First-principles data

At the LAK on r²SCAN geometries level, a Zn atom (bonded to 5 O and 1 H; to 5 O without the defect; 1.86 Å from the defect) at an O vacancy holding two H (charge 0; as two H on metals; the missing O was bonded to 3 Ga and 1 Zn; nearest metals Ga at 1.7 Å, Ga at 2.0 Å, Ga at 2.4 Å, Zn at 2.7 Å and Ga at 3.5 Å) in amorphous indium gallium zinc oxide with an atomic ratio of In:Ga:Zn = 1:4:1 (remark: such values missed their lab check; a learned potential made the glass) shows a zinc-67 quadrupolar coupling C_Q of -29.6 MHz.